Simulation summary

Tb9Sb5O5 (P4/n) by r²SCAN -> D(EF) 0.23 per eV per atom